Computed values

- GeSi5N8 in I-4, In substituting for Si (site 2 of 2), 1 in 10: GGA-PBE net spin moment of the cell 1 μB, largest spin moment on one atom 0.044 μB
- GeSi2O6 in C2, point defect Al_Ge, 25% Al doping: GGA-PBE net spin moment of the cell 1 μB, largest spin moment on one atom 0.141 μB
- AlGa5Se3S3, point defect Se_Ga^{0} (next to 1 Al, 2 S and 1 Se) in a sheet, 36 atoms/cell: GGA-PBEsol net spin moment of the cell 0.998 μB, largest spin moment on one atom 0.109 μB
- SbVSe4 in P-6m2, point defect Ti_V, +2% biaxial strain in the (0001) plane (indexed on the ordered cell), 1 in 4: rev-vdW-DF2 (remark: doubtful) net spin moment of the cell 3.353 μB
- TiSn2S2Se4 in P3m1, Nb substituting for Sn (next to 6 S), 25% Nb: HSE (remark: doubtful) net spin moment of the cell 0.389 μB, largest spin moment on one atom 0.325 μB
- Co2GeSi in P21, neutral Co-on-Si antisite (next to 7 Co, 3 Ge and 3 Si), 32-atom cell: GGA-PBEsol (remark: doubtful: the moment doesn't fit the electron count, so bands are partly filled on this k-mesh) net spin moment of the cell 4.198 μB, largest spin moment on one atom 1.735 μB
- ordered Ga1.5Al0.5S3 in R3, point defect Pb_Ga (site 2 of 3), substitution level 1/9: MS2 (remark: doubtful) net spin moment of the cell 0.247 μB, largest spin moment on one atom 0.036 μB
- Sc2BiO4Cl in P4/mmm, point defect P_O, 6.25% P doping: GGA-PBEsol net spin moment of the cell 1 μB, largest spin moment on one atom 0.263 μB
- Ge2SiN4 in Pm, point defect Vac_N^{0} (site 5 of 8), 28 atoms/cell: DFT-LDA (remark: doubtful) net spin moment of the cell 0.500 μB, largest spin moment on one atom 0.176 μB
- SnSi4C5 in P3m1, neutral C interstitial, 30-atom cell: RPBE net spin moment of the cell 2 μB, largest spin moment on one atom 0.242 μB
- skutterudite EuRu4P12, point defect Os_Ru, substitution level 1/8: DFT-LDA net spin moment of the cell 13.26 μB, largest spin moment on one atom 6.563 μB
- ordered Sn0.5Ge0.5S, point defect Al_Sn in a sheet, 12.5% Al doping: GGA-PBE (remark: doubtful: the moment doesn't fit the electron count, so bands are partly filled on this k-mesh) net spin moment of the cell 0.555 μB, largest spin moment on one atom 0.039 μB